Computed values

1. NTa2 (space group No. 162), vacancy-mediated Mn diffusion, substitutional on the Ta site, paired with V_Ta: PBEsol on r2SCAN geometries (remark: the same calculation in r2SCAN missed its lab check) Q at fixed vacancy concentration 2.76 eV
2. gas-phase reaction between MoO2Cl2 and H2O yielding the addition product MoO(OH)2Cl2: r2SCAN-D4//ωB97X-D3(BJ) (remark: not checked against measurements) enthalpy change from reactants to products at 298 K -9.8 kJ mol⁻¹
3. Os (space group P63/mmc), free-standing 0.64 nm diameter [0001] nanowire, 10 atoms per repeat, 300 K, current along the wire: RPBE on rescaled r2SCAN geometries (remark: not checked against measurements; functionals differ widely on its moments) ballistic conductance for a Fermi level shift of -0.2 eV 6.48 G₀, ballistic conductance for a Fermi level shift of -0.1 eV 6.57 G₀, ballistic conductance for a Fermi level shift of +0.1 eV 5.40 G₀, ballistic conductance for a Fermi level shift of +0.2 eV 5.40 G₀
4. the reaction CHOH* → COH* + H* on Si-terminated PtSi(011) (axes b < a < c): RPBE//rev-vdW-DF2 (remark: not checked against measurements; the surface itself rearranges) reaction energy with each species adsorbed separately 0.37 eV
5. bare Ru(0001) surface, reaction [C2H5O]* + Ru(EtCp)2 → EtCp* + [C2H5O]Ru(EtCp) (Ru(EtCp)2 = bis(ethylcyclopentadienyl)ruthenium) at a full inhibitor layer of ethanol (bound by EtOH → C2H5O* + ½ H2; 5.7 per nm²), less one molecule per cell,, cell footprint 1.57 nm²: r2SCAN+rVV10 (remark: not checked against measurements; the separated products may be too high) overall reaction energy, separated reactants to separated products 1.78 eV
6. H2* on Al/Sc-terminated Al3Sc(111): RPBE//rev-vdW-DF2 (remark: the same calculation in rev-vdW-DF2 missed its lab check on binding energies) harmonic ΔG_ads at 200 °C, 10 Pa 0.85 eV, harmonic ΔG_ads at 300 °C, 10 Pa 1.03 eV, harmonic ΔG_ads at 400 °C, 10 Pa 1.21 eV
7. hexagonal GaN, interstitial Mo atom (Mo_i), spin magnetic moments of 2 and 3 μB in charge states +4 and +3, respectively, metastable in charge state +4: HSE06 hybrid DFT total mass-weighted distortion ΔQ (+4/+3) 2.52 amu^½ Å, maximum atomic displacement between charge states +4 and +3 0.15 Å
8. zinc-blende ZnS (space group F-43m), Ge on Zn's site, in its lowest form at each charge: r2SCAN meta-GGA (remark: not checked against measurements) triply degenerate eigenvalue of the elastic dipole tensor (q = +2, EF = Ev, > 0 for dilatation of the crystal) 5.3 eV
9. Σ3 [1-10] tilt ATGB in fcc Ir with (55-1) and (117) terminating planes: r2SCAN meta-GGA largest interstitial void radius, measured to the nearest nucleus 2.07 Å
10. S⁻ formation via the gas-phase ion-pair process CoS + e → S⁻ + Co⁺ + e: r2SCAN-D4//ωB97X-D3(BJ) (remark: not checked against measurements) 0 K thermochemical threshold energy 9.80 eV
11. gas-phase dissociation Ga(allyl)⁻ (rearranged) → Ga⁻ + allyl: ωB97M-V//ωB97X-D3(BJ) (remark: not checked against measurements; an atom's spin-orbit lowering may be too small; more diffuse functions might bind the anion more; the ion is at best metastable) E_diss at 0 K 2.01 eV
12. a-InGaZnO (In:Ga:Zn = 5:1:3), O atom (bonded to 1 In and 3 Zn at 1.90 to 2.21 Å), melt-quench model no. 1, without defects: LAK on r2SCAN geometries (remark: such values missed their lab check; a learned potential made the glass) oxygen-17 quadrupolar coupling C_Q -2.40 MHz
13. ion-pair production in the gas phase (e + Ni(PF3)3 → Ni(PF3)2⁺ + PF3⁻ + e): B2GP-PLYP-D3(BJ)//ωB97X-D3(BJ) (remark: not checked against measurements; the double hybrid and the other functionals disagree) 0 K thermochemical threshold energy 10.79 eV
14. alpha-O2Te (space group No. 92), substitutional Nb on the Te site (Nb_Te), under the most favourable growth conditions for the dopant, Δμ_Nb = -6.27 eV and Δμ_Te = 0 eV relative to the elemental phases: r2SCAN with HSE06 band edges (remark: not checked against measurements) E_f(q = +1, EF = E_VBM) -0.83 eV, E_f(q = 0, EF = E_VBM) 1.96 eV, E_f(q = -1, EF = E_VBM) 4.45 eV, formation energy with the Fermi level at midgap 1.25 eV
15. reaction Si2H6* → SiH3SiH2* + H* on Si-terminated tetragonal MoSi2(112) precovered with 4.0 N(CH3)2 per nm², 1.24 nm² of surface per periodic cell: RPBE//rev-vdW-DF2 (remark: the barrier may be too high, as the path starts above the reactants' lowest state; the saddle is mainly another motion than the bond's breaking) reverse Ea relative to isolated adsorbed products 1.80 eV, transition-state energy relative to the gas-phase reactant 2.24 eV
16. a-SiO2 surface at a coverage of 4.1 OH/nm², band of the C-H stretch of CH2 bonded to C and N (the lower in wavenumber of 2 such; one mode per cell) at the reacting site after the step O-H* + O-Hf(NEtMe)3* → (O)2Hf(NEtMe)2* + HNEtMe (earlier: Hf(NEtMe)4 binds at O-H and loses NEtMe as HNEtMe), cell covering 1.5 square nanometres: DFT (PBEsol) (remark: one small patch, and a learned potential made the glass; the product may have lower forms) average bond length for the stretching mode 1.113 Å